DFT results

aluminum nitride, Ag_Al defect, charge 0, spin 1, about C1 symmetry, nucleus: N with 3 Al at 1.88 Å and 1 Ag at 2.17 Å, 3.42 Å from the atom with the most spin by r²SCAN on HSE06 geometries (remark: in a test radical the isotropic part was over 25% off the all-electron value) => ¹⁴N Fermi contact hyperfine constant 15.6 MHz, ¹⁴N dipolar HFCC A_dip (A∥ = A_iso + 2A_dip) 9.70 MHz